Computed values

At the binary-encounter-Bethe (BEB) theory on G0W0 levels//ωB97X-D3(BJ) level, gaseous Y(allyl)3 (name: tris(allyl)yttrium) (remark: not checked against measurements) shows a total EI cross section (8 eV) of 0.188 Å², a total EI cross section (10 eV) of 1.76 Å², a total EI cross section (12 eV) of 3.41 Å², a total EI cross section (15 eV) of 6.93 Å², a total EI cross section (20 eV) of 13.4 Å² and a total EI cross section (30 eV) of 22.5 Å².
According to binary-encounter-Bethe (BEB) theory on G0W0 levels//ωB97X-D3(BJ), gaseous Re(NH2) (name: amidorhenium) (remark: not checked against measurements) has a total EI cross section (8 eV) of 0.321 Å², a total EI cross section (10 eV) of 1.19 Å², a total EI cross section (12 eV) of 2.40 Å², a total EI cross section (15 eV) of 4.05 Å², a total EI cross section (20 eV) of 6.26 Å² and a total EI cross section (30 eV) of 8.75 Å².
According to binary-encounter-Bethe (BEB) theory on G0W0 levels//ωB97X-D3(BJ), gaseous YMe2 (name: dimethylyttrium) (remark: not checked against measurements) has a total EI cross section (8 eV) of 0.810 Å², a total EI cross section (10 eV) of 1.80 Å², a total EI cross section (12 eV) of 2.98 Å², a total EI cross section (15 eV) of 4.95 Å², a total EI cross section (20 eV) of 7.83 Å² and a total EI cross section (30 eV) of 11.1 Å².
At the binary-encounter-Bethe (BEB) theory on G0W0 levels//ωB97X-D3(BJ) level, gaseous ZnEt (name: ethylzinc) (remark: not checked against measurements) shows a total EI cross section (8 eV) of 0.162 Å², a total EI cross section (10 eV) of 0.546 Å², a total EI cross section (12 eV) of 1.09 Å², a total EI cross section (15 eV) of 2.18 Å², a total EI cross section (20 eV) of 4.23 Å² and a total EI cross section (30 eV) of 7.10 Å².
At the binary-encounter-Bethe (BEB) theory on G0W0 levels//ωB97X-D3(BJ) level, gaseous RhMe (name: methylrhodium) (remark: not checked against measurements; a ground state's spin is unsure) shows a total EI cross section (8 eV) of 0.0165 Å², a total EI cross section (10 eV) of 0.643 Å², a total EI cross section (12 eV) of 1.71 Å², a total EI cross section (15 eV) of 3.41 Å², a total EI cross section (20 eV) of 5.88 Å² and a total EI cross section (30 eV) of 8.86 Å².
According to binary-encounter-Bethe (BEB) theory on G0W0 levels//ωB97X-D3(BJ), gaseous Rh(acac)3 (name: tris(acetylacetonato)rhodium) (remark: not checked against measurements) has a total EI cross section (8 eV) of 0.0316 Å², a total EI cross section (10 eV) of 1.32 Å², a total EI cross section (12 eV) of 3.60 Å², a total EI cross section (15 eV) of 8.71 Å², a total EI cross section (20 eV) of 20.5 Å² and a total EI cross section (30 eV) of 37.6 Å².
According to binary-encounter-Bethe (BEB) theory on G0W0 levels//ωB97X-D3(BJ), gaseous Hf(NMe2) (name: (dimethylamido)hafnium) (remark: not checked against measurements) has a total EI cross section (8 eV) of 1.45 Å², a total EI cross section (10 eV) of 3.15 Å², a total EI cross section (12 eV) of 4.66 Å², a total EI cross section (15 eV) of 6.66 Å², a total EI cross section (20 eV) of 9.78 Å² and a total EI cross section (30 eV) of 13.5 Å².